crystal; symmetry; system; functional; IP [eV]
InAlO₃(101̄0) surface; P6₃/mmc; 11.3 Å film; PBE+D3(BJ); 5.57